Calculated properties

Within a constant relaxation time in r²SCAN with spin-orbit coupling, cubic CaAuBi (temperature: 300) is found to have a Seebeck coefficient without doping at 300 K of -33 μV/K.
HoCuPF (P4/nmm, tetragonal) (temperature: 300) was studied in a constant relaxation time in r²SCAN with spin-orbit coupling, where its Seebeck coefficient without doping at 300 K equals -35 μV/K.
Within a constant relaxation time in PBEsol with spin-orbit coupling, Li2TbGa (Fm-3m) (temperature: 300) is found to have a Seebeck coefficient without doping at 300 K of -13 μV/K.
NaLiHg2As2 (P-3m1, trigonal) (temperature: 300) was studied in a constant relaxation time in r²SCAN with spin-orbit coupling, where its Seebeck coefficient without doping at 300 K equals -31 μV/K.
Within a constant relaxation time in PBEsol with spin-orbit coupling, La4AsP3 (Pm-3m) (temperature: 300) is found to have a Seebeck coefficient without doping at 300 K of -28 μV/K.
Within a constant relaxation time in r²SCAN with spin-orbit coupling, Bi2SCl (R-3m, rhombohedral) (temperature: 300) is found to have a Seebeck coefficient without doping at 300 K of 20 μV/K.
Within a constant relaxation time in r²SCAN, Li2TbTl (Fm-3m) (temperature: 300) is found to have a Seebeck coefficient without doping at 300 K of -18 μV/K.